Calculations on the reaction [C4H4N]* + MoO2Cl2 → Cl* + [C4H4N]MoO2Cl* at a full inhibitor layer of pyrrole (bound by pyrrole → C4H4N* + ½ H2; 3.9 per nm²) on clean TiN(100) surface (1.78 nm² of surface per supercell) with optB88-vdW//r2SCAN+rVV10 (remark: not checked against measurements; other bonds change too) yield a final-state energy with products adsorbed, relative to reactants at infinite separation of -1.73 eV.

With RPBE//rev-vdW-DF2, we obtain for the reaction CH3C(CH)CH3* → CH3C(C)CH3* + H* on Ru(10-11) (remark: not checked against measurements) a ΔE_rxn (species adsorbed separately) of -0.57 eV.